With r2SCAN+U shifted to the HSE06 gap, we obtain for KFe(HPO3)2 (space group P63mc) a direct absorption onset at α = 1 μm⁻¹ of 3.94 eV, a calculated energy difference ΔE (absorption onset minus band gap) of 0.19 eV, a direct absorption onset at α = 10 μm⁻¹ of 4.22 eV, an α at 589 nm (direct transitions only) of 0.00 per μm and a η_max of an ideal 0.5 μm thick solar cell (direct transitions only) of 0.1 %.
Calculations on Tl2Ba(SeO3)2 (space group R-3m) with r2SCAN+rVV10 shifted to the HSE06 gap yield a direct absorption onset at α = 1 μm⁻¹ of 4.86 eV, a calculated energy difference ΔE (absorption onset minus band gap) of 0.21 eV, a direct absorption onset at α = 10 μm⁻¹ of 5.39 eV, an α at 589 nm (direct transitions only) of 0.00 per μm and a η_max of an ideal 0.5 μm thick solar cell (direct transitions only) of 0.0 %.
Calculations on Fr3Na2F5 (space group I4/mmm) with r2SCAN shifted to the HSE06 gap yield a direct absorption onset at α = 1 μm⁻¹ of 7.07 eV, a calculated energy difference ΔE (absorption onset minus band gap) of 0.53 eV, a direct absorption onset at α = 10 μm⁻¹ of 8.22 eV, an α at 589 nm (direct transitions only) of 0.00 per μm and a η_max of an ideal 0.5 μm thick solar cell (direct transitions only) of 0.0 %.
With r2SCAN shifted to the HSE06 gap, we obtain for alpha-NdB3O6 (remark: 4f levels left out) a direct absorption onset at α = 1 μm⁻¹ of 7.63 eV, a calculated energy difference ΔE (absorption onset minus band gap) of 0.25 eV, a direct absorption onset at α = 10 μm⁻¹ of 8.33 eV, an α at 589 nm (direct transitions only) of 0.00 per μm and a η_max of an ideal 0.5 μm thick solar cell (direct transitions only) of 0.0 %.